Calculated properties

Calculations on Li₅AgH₄At₂ (space group C222, no. 21) with optB86b-vdW yield a hole mass (harmonic mean over directions) of 0.458 m_e. With r2SCAN, we obtain for NaAgGa2Te4 (space group I-4) (-1.5% biaxial strain in the (001) plane) a theoretical smallest direct gap of 1.232 eV. With SCAN+rVV10, we obtain for Mg₂ZnCdO₄ (space group I4̄, no. 82) a volume of 13 Å³/atom. Calculations on TaIr₂In (space group I4/mmm, no. 139) with PET-OMAD-S (machine-learned potential) yield a lowest optical phonon at the zone centre (negative if imaginary) of 96.04 cm⁻¹. Calculations on PbZn4Te5 (space group Imm2) with PET-OMAD-S (machine-learned potential) (remark: without LO-TO splitting) yield a top optical phonon of 189 cm-1. With LDA, we obtain for MgZn₇S₇Se (space group P3m1, no. 156) (in the CdZn₇S₇Se lattice) a theoretical band gap of 1.5 eV. With LDA, we obtain for Tl₃SbS₃ (space group Cm, no. 8) a volume of 29 Å³/atom. Calculations on KNa2VSe4 (space group I-42m) with PET-MAD-S 1.6+D3(BJ) (machine-learned potential) yield an energy of formation of -1.1 eV/atom. With PBEsol, we obtain for ScAgCuIn (space group F4̄3m, no. 216) a lowest optical phonon at the zone centre (negative if imaginary) of 105.0 cm⁻¹. With r2SCAN, we obtain for ZrMoN (space group P4/nmm, no. 129) (pressure: 12 GPa) a lattice constant a of 3.171 Å, a lattice constant c of 7.693 Å, a density of 8.637 g/cm³, a mean distance to the nearest neighbour of 2.190 Å, a shortest distance from N to its first shell of neighbours of 2.165 Å and a longest distance from N to its first shell of neighbours of 2.249 Å. Calculations on Mg2TaIn (space group P4/mmm) (on the lattice of Mg2HfIn) with r2SCAN yield a density of states within about 0.2 eV of the Fermi level of 0.393 states/eV per atom, a mean Fermi velocity of 5.006 10⁵ m/s, a Drude plasma energy (mean over directions) of 3.925 eV, a Drude plasma energy (in the basal plane) of 3.987 eV, a Drude plasma energy (along c) of 3.797 eV and a resistivity times mean free path, ρλ (mean over directions) of 20.58 10⁻¹⁶ Ω m². Calculations on Sc2GaAl3 (space group R-3m) with r2SCAN yield a lowest optical phonon at the zone centre (negative if imaginary) of 121.2 cm⁻¹.